First-principles data

According to PBEsol, a substitutional Si impurity at the Sb site (Si(Sb)) in gallium antimonide-I (q = -1) has a Si-Ga bond length (4 nearest Ga atoms) of 2.43 angstrom.

At the r²SCAN level, a substitutional Si impurity at the P site (Si(P)) in cubic gallium phosphide (q = -1) shows a Si-Ga bond length (4 nearest Ga atoms) of 2.35 angstrom and a stretching force constant between silicon and each of its 4 nearest gallium atoms of 8.5 eV/Å².